With r2SCAN+rVV10, we obtain for YAuF6 (C2/m) a heat of formation of -2.9 eV/atom.
With DFT-r2SCAN, we obtain for Nb₇Ge (Pm-3, no. 200) a heat of formation of -0.2 eV/atom.
Calculations on CaPbSnGeTe₄ (Pmmm, no. 47) with r2SCAN+rVV10 yield a heat of formation of -0.6 eV/atom.
With r2SCAN+rVV10, we obtain for Pd₂InSb₃ (C222₁, no. 20) (spin-restricted) a heat of formation of -0.3 eV/atom.
With r2SCAN+rVV10, we obtain for NdAlBi₂ (P2₁/m, no. 11) a heat of formation of -0.6 eV/atom.
With r2SCAN+rVV10, we obtain for Mg₃O₂(SeO₃) (P-1, no. 2) a heat of formation of -2.3 eV/atom.
Calculations on Sn₂GeO₄ (P-1, no. 2) with r2SCAN+rVV10 yield a heat of formation of -1.6 eV/atom.
With DFT-r2SCAN, we obtain for ScW₄B (Pmmn, no. 59) a heat of formation of -0.2 eV/atom.
Calculations on AuInGa₂O₆ (C2/m, no. 12) with DFT-r2SCAN yield a heat of formation of -1.5 eV/atom.
Calculations on SrScAlTiO₆ (R3, no. 146) with DFT-r2SCAN yield a heat of formation of -3.4 eV/atom.
With DFT-r2SCAN, we obtain for CsBeVS₃ (P2₁/m, no. 11) a heat of formation of -1.3 eV/atom.
With r2SCAN+rVV10, we obtain for GaAl₂MoTe₆ (P1, no. 1) a heat of formation of -0.4 eV/atom.
Calculations on ThMnSiN (P4/nmm, no. 129) with DFT-r2SCAN yield a heat of formation of -1.0 eV/atom.
Calculations on La₂TiWS₆ (P-1, no. 2) with r2SCAN+rVV10 yield a heat of formation of -1.8 eV/atom.
Calculations on Tb₂MgS₄ (Fd-3m, no. 227) with HSEsol yield a heat of formation of -2.1 eV/atom.
With r2SCAN+U, we obtain for V₅MoO₁₂ (I4₁md, no. 109) a heat of formation of -2.4 eV/atom.
With DFT-r2SCAN, we obtain for Ti₂CuSn (P4/nmm, no. 129) a heat of formation of -0.2 eV/atom.
With r2SCAN+rVV10, we obtain for CuHgPCl (P2₁/c, no. 14) a heat of formation of -0.4 eV/atom.
Calculations on Nd₂Mn₂AlGeSi₂ (Amm2, no. 38) with DFT-r2SCAN yield a heat of formation of -0.6 eV/atom.
Calculations on CrTi₂O₆ (P4₂/mnm, no. 136) with r2SCAN+U yield a heat of formation of -2.8 eV/atom.
Calculations on LaTaTcO₆ (C2/m, no. 12) with DFT-r2SCAN yield a heat of formation of -2.9 eV/atom.
Calculations on Cu₂HfO₅ (P1, no. 1) with DFT-r2SCAN yield a heat of formation of -1.7 eV/atom.
Calculations on Ba₄TiIr₂O₁₂ (R-3m, no. 166) with DFT-r2SCAN yield a heat of formation of -2.3 eV/atom.
Calculations on BeB₂C₂ (Cc, no. 9) with DFT-r2SCAN yield a heat of formation of -0.1 eV/atom.